LuTi30C31 [R-3, #148] | PBEsol | modulus of elasticity in shear: 181 GPa | modulus of elasticity in tension: 442 GPa
Cd2Cr3IrSe8 [P4332, #212] | r²SCAN | modulus of elasticity in shear: 29 GPa | modulus of elasticity in tension: 77 GPa
HfNb3In10 [Amm2] | r²SCAN | modulus of elasticity in shear: 58 GPa | modulus of elasticity in tension: 144 GPa
Co2Ir [P-3m1, #164] | r²SCAN | modulus of elasticity in shear: 91 GPa | modulus of elasticity in tension: 245 GPa
Gd2Si2O7 [P41212] | r²SCAN | modulus of elasticity in shear: 63 GPa | modulus of elasticity in tension: 165 GPa
Ti2VN3 [Immm, #71] | r²SCAN | modulus of elasticity in shear: 187 GPa | modulus of elasticity in tension: 459 GPa
KBaAlMoO6 [F-43m, #216] | r²SCAN | modulus of elasticity in shear: 104 GPa | modulus of elasticity in tension: 261 GPa
Mg2PtGa [Fm-3m] | r²SCAN | modulus of elasticity in shear: 23 GPa | modulus of elasticity in tension: 64 GPa